Calculated properties

gaseous Hf(SH)3, name: tris(sulfanyl)hafnium / G0W0@ωB97X-D3(BJ)//ωB97X-D3(BJ) (remark: not checked against measurements) / EB of occupied level 1 (numbered from the HOMO, degenerate levels grouped): 7.4 eV / EB of occupied level 2 (numbered from the HOMO, degenerate levels grouped): 10.3 eV / EB of occupied level 3 (numbered from the HOMO, degenerate levels grouped): 11.0 eV / EB of occupied level 4 (numbered from the HOMO, degenerate levels grouped): 12.0 eV / EB of occupied level 5 (numbered from the HOMO, degenerate levels grouped): 14.2 eV / EB of occupied level 6 (numbered from the HOMO, degenerate levels grouped): 22.1 eV
gaseous SiFBr2I, name: dibromofluoroiodosilane / G0W0@ωB97X-D3(BJ)//ωB97X-D3(BJ) / EB of occupied level 1 (numbered from the HOMO, degenerate levels grouped): 10.5 eV / EB of occupied level 2 (numbered from the HOMO, degenerate levels grouped): 11.3 eV / EB of occupied level 3 (numbered from the HOMO, degenerate levels grouped): 11.6 eV / EB of occupied level 4 (numbered from the HOMO, degenerate levels grouped): 12.1 eV / EB of occupied level 5 (numbered from the HOMO, degenerate levels grouped): 13.1 eV / EB of occupied level 6 (numbered from the HOMO, degenerate levels grouped): 13.5 eV
gaseous BCl(PH3), name: chloro(phosphine)boron / G0W0@ωB97X-D3(BJ)//ωB97X-D3(BJ) (remark: a ground state's spin is unsure) / EB of occupied level 1 (numbered from the HOMO, degenerate levels grouped): 9.3 eV / EB of occupied level 2 (numbered from the HOMO, degenerate levels grouped): 10.8 eV / EB of occupied level 3 (numbered from the HOMO, degenerate levels grouped): 13.6 eV / EB of occupied level 4 (numbered from the HOMO, degenerate levels grouped): 13.8 eV / EB of occupied level 5 (numbered from the HOMO, degenerate levels grouped): 17.1 eV
gaseous GeCl3Br, name: bromotrichlorogermane / G0W0@ωB97X-D3(BJ)//ωB97X-D3(BJ) / EB of occupied level 1 (numbered from the HOMO, degenerate levels grouped): 11.6 eV / EB of occupied level 2 (numbered from the HOMO, degenerate levels grouped): 12.3 eV / EB of occupied level 3 (numbered from the HOMO, degenerate levels grouped): 12.5 eV / EB of occupied level 4 (numbered from the HOMO, degenerate levels grouped): 13.0 eV / EB of occupied level 5 (numbered from the HOMO, degenerate levels grouped): 14.5 eV / EB of occupied level 6 (numbered from the HOMO, degenerate levels grouped): 14.8 eV
gaseous Hf(OMe)4(AsH3), name: (arsine)tetramethoxohafnium / G0W0@ωB97X-D3(BJ)//ωB97X-D3(BJ) (remark: not checked against measurements) / EB of occupied level 1 (numbered from the HOMO, degenerate levels grouped): 9.5 eV / EB of occupied level 2 (numbered from the HOMO, degenerate levels grouped): 9.8 eV / EB of occupied level 3 (numbered from the HOMO, degenerate levels grouped): 10.4 eV / EB of occupied level 4 (numbered from the HOMO, degenerate levels grouped): 10.9 eV / EB of occupied level 5 (numbered from the HOMO, degenerate levels grouped): 11.3 eV / EB of occupied level 6 (numbered from the HOMO, degenerate levels grouped): 13.4 eV
gaseous Ti(NCO)(NMe2)3, name: tris(dimethylamido)(isocyanato)titanium / G0W0@ωB97X-D3(BJ)//ωB97X-D3(BJ) (remark: not checked against measurements) / EB of occupied level 1 (numbered from the HOMO, degenerate levels grouped): 8.6 eV / EB of occupied level 2 (numbered from the HOMO, degenerate levels grouped): 10.1 eV / EB of occupied level 3 (numbered from the HOMO, degenerate levels grouped): 11.3 eV / EB of occupied level 4 (numbered from the HOMO, degenerate levels grouped): 11.5 eV / EB of occupied level 5 (numbered from the HOMO, degenerate levels grouped): 13.2 eV / EB of occupied level 6 (numbered from the HOMO, degenerate levels grouped): 14.0 eV
gaseous RhOBr, name: bromooxorhodium / G0W0@ωB97X-D3(BJ)//ωB97X-D3(BJ) (remark: not checked against measurements) / EB of occupied level 1 (numbered from the HOMO, degenerate levels grouped): 9.8 eV / EB of occupied level 2 (numbered from the HOMO, degenerate levels grouped): 9.9 eV / EB of occupied level 3 (numbered from the HOMO, degenerate levels grouped): 10.0 eV / EB of occupied level 4 (numbered from the HOMO, degenerate levels grouped): 10.0 eV / EB of occupied level 5 (numbered from the HOMO, degenerate levels grouped): 10.5 eV / EB of occupied level 6 (numbered from the HOMO, degenerate levels grouped): 10.9 eV
gaseous As(CF3)2, name: bis(trifluoromethyl)arsenic / G0W0@ωB97X-D3(BJ)//ωB97X-D3(BJ) (remark: not checked against measurements) / EB of occupied level 1 (numbered from the HOMO, degenerate levels grouped): 10.3 eV / EB of occupied level 2 (numbered from the HOMO, degenerate levels grouped): 11.6 eV / EB of occupied level 3 (numbered from the HOMO, degenerate levels grouped): 11.9 eV / EB of occupied level 4 (numbered from the HOMO, degenerate levels grouped): 12.7 eV / EB of occupied level 5 (numbered from the HOMO, degenerate levels grouped): 15.5 eV / EB of occupied level 6 (numbered from the HOMO, degenerate levels grouped): 16.0 eV
gaseous AuMe3(PMe3), name: trimethyl(trimethylphosphine)gold / G0W0@ωB97X-D3(BJ)//ωB97X-D3(BJ) (remark: not checked against measurements) / EB of occupied level 1 (numbered from the HOMO, degenerate levels grouped): 8.0 eV / EB of occupied level 2 (numbered from the HOMO, degenerate levels grouped): 8.7 eV / EB of occupied level 3 (numbered from the HOMO, degenerate levels grouped): 10.2 eV / EB of occupied level 4 (numbered from the HOMO, degenerate levels grouped): 10.3 eV / EB of occupied level 5 (numbered from the HOMO, degenerate levels grouped): 10.6 eV / EB of occupied level 6 (numbered from the HOMO, degenerate levels grouped): 12.1 eV
gaseous GaMeI, name: iodo(methyl)gallium / G0W0@ωB97X-D3(BJ)//ωB97X-D3(BJ) (remark: not checked against measurements) / EB of occupied level 1 (numbered from the HOMO, degenerate levels grouped): 7.8 eV / EB of occupied level 2 (numbered from the HOMO, degenerate levels grouped): 9.7 eV / EB of occupied level 3 (numbered from the HOMO, degenerate levels grouped): 9.8 eV / EB of occupied level 4 (numbered from the HOMO, degenerate levels grouped): 10.2 eV / EB of occupied level 5 (numbered from the HOMO, degenerate levels grouped): 10.9 eV / EB of occupied level 6 (numbered from the HOMO, degenerate levels grouped): 13.4 eV
gaseous CrF2, name: chromium difluoride / G0W0@ωB97X-D3(BJ)//ωB97X-D3(BJ) (remark: not checked against measurements) / EB of occupied level 1 (numbered from the HOMO, degenerate levels grouped): 10.0 eV / EB of occupied level 2 (numbered from the HOMO, degenerate levels grouped): 10.5 eV / EB of occupied level 3 (numbered from the HOMO, degenerate levels grouped): 11.6 eV / EB of occupied level 4 (numbered from the HOMO, degenerate levels grouped): 14.2 eV / EB of occupied level 5 (numbered from the HOMO, degenerate levels grouped): 14.4 eV / EB of occupied level 6 (numbered from the HOMO, degenerate levels grouped): 14.8 eV
gaseous GeCl3(OtBu), name: (tert-butoxy)trichlorogermane / G0W0@ωB97X-D3(BJ)//ωB97X-D3(BJ) / EB of occupied level 1 (numbered from the HOMO, degenerate levels grouped): 11.0 eV / EB of occupied level 2 (numbered from the HOMO, degenerate levels grouped): 11.4 eV / EB of occupied level 3 (numbered from the HOMO, degenerate levels grouped): 12.0 eV / EB of occupied level 4 (numbered from the HOMO, degenerate levels grouped): 12.1 eV / EB of occupied level 5 (numbered from the HOMO, degenerate levels grouped): 12.5 eV / EB of occupied level 6 (numbered from the HOMO, degenerate levels grouped): 12.6 eV
gaseous BH(PH3), name: hydrido(phosphine)boron / G0W0@ωB97X-D3(BJ)//ωB97X-D3(BJ) (remark: not checked against measurements) / EB of occupied level 1 (numbered from the HOMO, degenerate levels grouped): 7.4 eV / EB of occupied level 2 (numbered from the HOMO, degenerate levels grouped): 8.0 eV / EB of occupied level 3 (numbered from the HOMO, degenerate levels grouped): 12.6 eV / EB of occupied level 4 (numbered from the HOMO, degenerate levels grouped): 13.1 eV / EB of occupied level 5 (numbered from the HOMO, degenerate levels grouped): 14.5 eV / EB of occupied level 6 (numbered from the HOMO, degenerate levels grouped): 15.0 eV
gaseous NiO, name: nickel monoxide / G0W0@ωB97X-D3(BJ)//ωB97X-D3(BJ) (remark: not checked against measurements) / EB of occupied level 1 (numbered from the HOMO, degenerate levels grouped): 8.8 eV / EB of occupied level 2 (numbered from the HOMO, degenerate levels grouped): 9.7 eV / EB of occupied level 3 (numbered from the HOMO, degenerate levels grouped): 9.9 eV / EB of occupied level 4 (numbered from the HOMO, degenerate levels grouped): 10.3 eV / EB of occupied level 5 (numbered from the HOMO, degenerate levels grouped): 10.5 eV / EB of occupied level 6 (numbered from the HOMO, degenerate levels grouped): 11.0 eV
gaseous MnCp(OH), name: (cyclopentadienyl)(hydroxo)manganese / G0W0@ωB97X-D3(BJ)//ωB97X-D3(BJ) (remark: not checked against measurements) / EB of occupied level 1 (numbered from the HOMO, degenerate levels grouped): 8.1 eV / EB of occupied level 2 (numbered from the HOMO, degenerate levels grouped): 8.2 eV / EB of occupied level 3 (numbered from the HOMO, degenerate levels grouped): 9.1 eV / EB of occupied level 4 (numbered from the HOMO, degenerate levels grouped): 9.9 eV / EB of occupied level 5 (numbered from the HOMO, degenerate levels grouped): 10.4 eV / EB of occupied level 6 (numbered from the HOMO, degenerate levels grouped): 10.9 eV
gaseous GeCl3(OiPr), name: trichloro(isopropoxy)germane / G0W0@ωB97X-D3(BJ)//ωB97X-D3(BJ) / EB of occupied level 1 (numbered from the HOMO, degenerate levels grouped): 11.1 eV / EB of occupied level 2 (numbered from the HOMO, degenerate levels grouped): 11.8 eV / EB of occupied level 3 (numbered from the HOMO, degenerate levels grouped): 12.2 eV / EB of occupied level 4 (numbered from the HOMO, degenerate levels grouped): 12.7 eV / EB of occupied level 5 (numbered from the HOMO, degenerate levels grouped): 12.8 eV / EB of occupied level 6 (numbered from the HOMO, degenerate levels grouped): 13.2 eV
gaseous GeMe4, name: tetramethylgermane / G0W0@ωB97X-D3(BJ)//ωB97X-D3(BJ) / EB of occupied level 1 (numbered from the HOMO, degenerate levels grouped): 10.5 eV / EB of occupied level 2 (numbered from the HOMO, degenerate levels grouped): 13.6 eV / EB of occupied level 3 (numbered from the HOMO, degenerate levels grouped): 14.0 eV / EB of occupied level 4 (numbered from the HOMO, degenerate levels grouped): 14.4 eV / EB of occupied level 5 (numbered from the HOMO, degenerate levels grouped): 16.0 eV
gaseous YH(OEt)2, name: diethoxohydridoyttrium / G0W0@ωB97X-D3(BJ)//ωB97X-D3(BJ) (remark: not checked against measurements) / EB of occupied level 1 (numbered from the HOMO, degenerate levels grouped): 8.9 eV / EB of occupied level 2 (numbered from the HOMO, degenerate levels grouped): 10.1 eV / EB of occupied level 3 (numbered from the HOMO, degenerate levels grouped): 10.4 eV / EB of occupied level 4 (numbered from the HOMO, degenerate levels grouped): 13.2 eV / EB of occupied level 5 (numbered from the HOMO, degenerate levels grouped): 13.5 eV / EB of occupied level 6 (numbered from the HOMO, degenerate levels grouped): 14.1 eV
gaseous IrO2Br2, name: dibromodioxoiridium / G0W0@ωB97X-D3(BJ)//ωB97X-D3(BJ) (remark: not checked against measurements) / EB of occupied level 1 (numbered from the HOMO, degenerate levels grouped): 9.7 eV / EB of occupied level 2 (numbered from the HOMO, degenerate levels grouped): 10.1 eV / EB of occupied level 3 (numbered from the HOMO, degenerate levels grouped): 11.0 eV / EB of occupied level 4 (numbered from the HOMO, degenerate levels grouped): 11.0 eV / EB of occupied level 5 (numbered from the HOMO, degenerate levels grouped): 11.3 eV / EB of occupied level 6 (numbered from the HOMO, degenerate levels grouped): 11.5 eV
gaseous SiF2(OH)2, name: difluorodihydroxysilane / G0W0@ωB97X-D3(BJ)//ωB97X-D3(BJ) / EB of occupied level 1 (numbered from the HOMO, degenerate levels grouped): 13.5 eV / EB of occupied level 2 (numbered from the HOMO, degenerate levels grouped): 14.5 eV / EB of occupied level 3 (numbered from the HOMO, degenerate levels grouped): 15.8 eV / EB of occupied level 4 (numbered from the HOMO, degenerate levels grouped): 16.2 eV / EB of occupied level 5 (numbered from the HOMO, degenerate levels grouped): 16.7 eV / EB of occupied level 6 (numbered from the HOMO, degenerate levels grouped): 18.0 eV
gaseous Sn(OH)(iPr-amd), name: (N,N'-diisopropylacetamidinato)(hydroxo)tin / G0W0@ωB97X-D3(BJ)//ωB97X-D3(BJ) / EB of occupied level 1 (numbered from the HOMO, degenerate levels grouped): 8.2 eV
gaseous MoF5(NH2), name: amidopentafluoromolybdenum / G0W0@ωB97X-D3(BJ)//ωB97X-D3(BJ) (remark: not checked against measurements) / EB of occupied level 1 (numbered from the HOMO, degenerate levels grouped): 12.0 eV / EB of occupied level 2 (numbered from the HOMO, degenerate levels grouped): 14.3 eV / EB of occupied level 3 (numbered from the HOMO, degenerate levels grouped): 14.3 eV / EB of occupied level 4 (numbered from the HOMO, degenerate levels grouped): 14.6 eV / EB of occupied level 5 (numbered from the HOMO, degenerate levels grouped): 15.2 eV / EB of occupied level 6 (numbered from the HOMO, degenerate levels grouped): 15.9 eV
gaseous MoI3, name: molybdenum triiodide / G0W0@ωB97X-D3(BJ)//ωB97X-D3(BJ) (remark: not checked against measurements) / EB of occupied level 1 (numbered from the HOMO, degenerate levels grouped): 8.5 eV / EB of occupied level 2 (numbered from the HOMO, degenerate levels grouped): 9.4 eV / EB of occupied level 3 (numbered from the HOMO, degenerate levels grouped): 9.7 eV / EB of occupied level 4 (numbered from the HOMO, degenerate levels grouped): 10.2 eV / EB of occupied level 5 (numbered from the HOMO, degenerate levels grouped): 10.3 eV / EB of occupied level 6 (numbered from the HOMO, degenerate levels grouped): 10.5 eV
gaseous SiF(NMe2)2, name: bis(dimethylamido)fluorosilicon / G0W0@ωB97X-D3(BJ)//ωB97X-D3(BJ) (remark: not checked against measurements) / EB of occupied level 1 (numbered from the HOMO, degenerate levels grouped): 7.7 eV / EB of occupied level 2 (numbered from the HOMO, degenerate levels grouped): 9.0 eV / EB of occupied level 3 (numbered from the HOMO, degenerate levels grouped): 9.1 eV / EB of occupied level 4 (numbered from the HOMO, degenerate levels grouped): 9.8 eV / EB of occupied level 5 (numbered from the HOMO, degenerate levels grouped): 12.5 eV / EB of occupied level 6 (numbered from the HOMO, degenerate levels grouped): 13.3 eV